{"formula": "Mg₃CuS₃Se", "sg": "Cm", "case": "with the lattice vectors of Mg₃CdS₃Se", "xc": "r2SCAN meta-GGA", "frequency of the lowest Γ-point optical mode (negative values denote imaginary frequencies) [1/cm]": 76.12}
{"formula": "lithium tetraiodoaluminate", "sg": "I4̄", "case": "(100) biaxial strain, ε = -1%", "xc": "PET-MAD-S 1.6 (machine-learned potential)", "frequency of the lowest Γ-point optical mode (negative values denote imaginary frequencies) [1/cm]": 33.82}
{"formula": "Zr₂Mg", "sg": "I4/mmm", "case": "with the lattice vectors of Zr₂Cd", "xc": "PET-OMAD-S (machine-learned potential)", "frequency of the lowest Γ-point optical mode (negative values denote imaginary frequencies) [1/cm]": 119.7}
{"formula": "LaAuPd2", "sg": "R3m", "case": "on the lattice of LaAuCu2", "xc": "DFT (PBEsol)", "frequency of the lowest Γ-point optical mode (negative values denote imaginary frequencies) [1/cm]": 51.20}